First-principles data

BiNaTeSe (P3m1) (1 + 1 superlattice) was studied in r2SCAN, where its formation energy equals -0.55 eV/atom. As measured, HgTe (phase not stated) has an electron mass of 0.031 m_e (4.4 K, Γ8 band, interband magnetoabsorption). HgTe (P3221) was studied in PBE, where its electron effective mass m* equals 0.49 m_e. A free-standing 2D crystal of Bi2SeTe2 (two layers, turned 180°, Te over Se) was studied in LDA (remark: doubtful), where its electron affinity χ equals 5.41 eV. Within PBE, CsRbSe (P4/nmm) (1 + 1 superlattice) (remark: doubtful) is found to have a directional harmonic mean hole mass ⟨1/mh*⟩⁻¹ of 2.757 m_e. V2NbCN2 (Amm2) was studied in r2SCAN, where its atomic volume equals 10.0 Å3/atom. A free-standing 2D crystal of TiSe2 was studied in MS2, where its workfunction equals 5.36 eV. Within PBEsol+U, SnTiSrBaO6 (P4/mmm) (2 + 2 superlattice) is found to have a directional harmonic mean hole mass ⟨1/mh*⟩⁻¹ of 1.473 m_e. NaCl-type AlP was studied in PBEsol, where its DOS within ~0.4 eV of EF equals 0.315 states/eV per atom. VNbTa2C4 (P-6m2) (2 + 2 superlattice) was studied in PBE, where its DOS within ~0.4 eV of EF equals 0.736 states/eV per atom, its spin polarization near the Fermi level equals 2.39 % and its largest single-site spin moment (m_max) equals 0.649 μ_B. Ga3Al3Sb2As4 (Pc) (2 + 2 superlattice) was studied in PBE, where its atomic volume equals 25.8 Å3/atom. Cd4TeSSe2 (P3m1) (1 + 1 superlattice) was studied in r2SCAN+rVV10, where its directional harmonic mean hole mass ⟨1/mh*⟩⁻¹ equals 0.254 m_e. Within PET-MAD-S 1.6+D3(BJ) (machine-learned potential), GeSSe (P3m1) is found to have a bulk modulus K of 39 GPa. MoWN2 (P-6m2) (4 + 4 superlattice) was studied in PBE, where its formation energy equals -0.28 eV/atom. AgCuNiIn (P4/mmm) (1 + 1 superlattice) was studied in PBEsol, where its calculated band gap Eg equals 0.00 eV. Within SevenNet-l3i5 (machine-learned potential), InZnPS (R3m) is found to have an atomic volume of 23.9 Å3/atom. A free-standing 2D crystal of In2SeS (two layers, parallel, S over Se) was studied in BLYP+D3(BJ) (remark: doubtful), where its E_vac − E_VBM equals 5.36 eV.